DFT results

gaseous LaEtCl2 by PBE0-D3(BJ) → La-L bond length (L bound through C) 2.411 angstrom, La-L bond length (L bound through Cl) 2.602 angstrom, intrinsic atomic orbital charge on the central La 1.15 e, central-atom La charge from Bader charge analysis 1.98 e
gaseous La(vinyl)Cl2, name: dichloro(vinyl)lanthanum by ωB97X-D3(BJ) → La–C distance (center to ligand) 2.431 angstrom, La–Cl distance (center to ligand) 2.613 angstrom, C–La–Cl angle 115 degrees, ∠Cl–La–Cl 122 degrees